| Compound | Case | Method | Remark | Result |
|---|---|---|---|---|
| amorphous In-Ga-Zn oxide (In:Ga:Zn = 3:1:2) | O atom (bonded to 3 Ga; 3.16 Å from the defect) at an O vacancy with one H 3.6 Å away (charge -1; as H on metal; the missing O was bonded to 3 In and 1 Ga; the metals nearest to the vacant site are Zn at 1.5 Å, Ga at 1.6 Å, In at 2.5 Å, Zn at 2.8 Å and Zn at 3.5 Å) | LAK on r²SCAN geometries | such values missed their lab check; a learned potential made the glass; it may ionize in a larger cell; metals trap two of the electrons, and in HSE06 such forms are almost never as stable as charge +1 | quadrupole coupling C_Q of ¹⁷O 4.86 MHz |
| non-crystalline In-Ga oxide of metal composition In:Ga = 2:1 | O atom (bonded to 4 In at 2.12 to 2.26 Å), pristine, quenched model 7 | r2SCAN | such values missed their lab check; a learned potential made the glass | quadrupole coupling C_Q of ¹⁷O 4.72 MHz; field-gradient asymmetry η 0.42 |
| amorphous In-Ga-Zn-O (In:Ga:Zn = 2:3:1) | O atom (bonded to 1 In and 3 Ga at 1.90 to 2.56 Å), pristine, quenched model 5 | HSE06 on r²SCAN geometries | such values missed their lab check; a learned potential made the glass; the sign means little, as η is near 1 | quadrupole coupling C_Q of ¹⁷O 2.06 MHz |
| non-crystalline In-Ga oxide of metal composition In:Ga = 1:5 | O atom (bonded to 1 In and 2 Ga; 3.18 Å from the defect) at interstitial H (charge +1; as a hydroxyl; nearest metals Ga at 2.5 Å, Ga at 2.6 Å, In at 2.8 Å, Ga at 2.8 Å and Ga at 2.8 Å) | r2SCAN | such values missed their lab check; a learned potential made the glass; includes a lasting rearrangement of the glass | quadrupole coupling C_Q of ¹⁷O 5.37 MHz; field-gradient asymmetry η 0.34 |
| amorphous In-Ga-Zn-O (In:Ga:Zn = 1:4:1) | O atom (bonded to 3 Ga and 1 Zn; to 2 Ga and 1 Zn without the defect; 3.21 Å from the defect) at interstitial H (charge +1; as a hydroxyl; nearest metals Ga at 2.3 Å, Ga at 2.4 Å, Ga at 2.7 Å, Ga at 3.0 Å and Ga at 3.0 Å) | r2SCAN | such values missed their lab check; a learned potential made the glass | quadrupole coupling C_Q of ¹⁷O -3.42 MHz; field-gradient asymmetry η 0.33 |
| non-crystalline Ga-Zn oxide of metal composition Ga:Zn = 2:1 | O atom (bonded to 3 Ga; 3.85 Å from the defect) at an O vacancy (charge 0; the missing O was bonded to 2 Ga and 1 Zn; nearest metals Ga at 1.5 Å, Ga at 1.7 Å, Zn at 2.6 Å, Zn at 3.2 Å and Ga at 3.6 Å) | LAK on r²SCAN geometries | such values missed their lab check; a learned potential made the glass | quadrupole coupling C_Q of ¹⁷O 4.95 MHz |
| non-crystalline Ga-Zn oxide of metal composition Ga:Zn = 1:5 | O atom (bonded to 4 Zn; 3.87 Å from the defect) at interstitial H (charge +1; as a hydroxyl; nearest metals Zn at 2.4 Å, Ga at 2.5 Å, Zn at 2.6 Å, Ga at 2.6 Å and Zn at 2.8 Å) | HSE06 on r²SCAN geometries | such values missed their lab check; a learned potential made the glass | quadrupole coupling C_Q of ¹⁷O 4.37 MHz |
| amorphous In-Ga-Zn oxide (In:Ga:Zn = 5:1:6) | O atom (bonded to 1 Ga and 3 Zn; to 1 Ga and 2 Zn without the defect; 2.56 Å from the defect) at an O vacancy holding one H (charge -1; as H on metal; the missing O was bonded to 1 In, 1 Ga and 2 Zn; nearest metals Ga at 1.5 Å, Zn at 1.9 Å, In at 2.0 Å, Zn at 2.7 Å and Zn at 2.8 Å) | r2SCAN | such values missed their lab check; a learned potential made the glass; it may ionize in a larger cell; metals trap two of the electrons, and in HSE06 such forms are almost never as stable as charge +1 | quadrupole coupling C_Q of ¹⁷O -1.67 MHz; field-gradient asymmetry η 0.51 |
| non-crystalline In-Ga oxide of metal composition In:Ga = 1:2 | O atom (bonded to 1 In and 2 Ga at 1.83 to 2.16 Å), pristine, quenched model 8 | HSE06 on r²SCAN geometries | such values missed their lab check; a learned potential made the glass | quadrupole coupling C_Q of ¹⁷O 5.25 MHz |
| amorphous In-Ga-Zn-O (In:Ga:Zn = 2:1:1) | O atom (neighbours In at 2.05 Å (which has 5 O), In at 2.09 Å (6 O), In at 2.29 Å (4 O); 2.26 Å from the defect) at an O vacancy with one H 3.4 Å away (charge -1; as H on metal; the missing O was bonded to 3 In and 1 Zn; the metals nearest to the vacant site are Ga at 1.6 Å, In at 1.7 Å, In at 2.4 Å, Zn at 3.0 Å and In at 3.6 Å) | HSE06 on r²SCAN geometries | such values missed their lab check; a learned potential made the glass; metals trap two of the electrons, and in HSE06 such forms are almost never as stable as charge +1 | quadrupole coupling C_Q of ¹⁷O 5.92 MHz; field-gradient asymmetry η 0.62 |
| non-crystalline In-Zn oxide of metal composition In:Zn = 1:3 | O atom (bonded to 4 Zn; 3.97 Å from the defect) at interstitial H (charge +1; as a hydroxyl; nearest metals Zn at 2.3 Å, Zn at 2.4 Å, Zn at 2.5 Å, Zn at 2.8 Å and In at 3.3 Å) | LAK on r²SCAN geometries | such values missed their lab check; a learned potential made the glass; includes a lasting rearrangement of the glass | quadrupole coupling C_Q of ¹⁷O 2.32 MHz |
| amorphous In-Ga-Zn-O (In:Ga:Zn = 3:2:1) | O atom (bonded to 3 In; 3.63 Å from the defect) at interstitial H (charge -1; as H on metal; nearest metals In at 1.8 Å, In at 1.9 Å, In at 2.7 Å, In at 3.0 Å and Zn at 3.2 Å) | HSE06 on r²SCAN geometries | such values missed their lab check; a learned potential made the glass; usually not the lowest form at this charge | quadrupole coupling C_Q of ¹⁷O 5.73 MHz |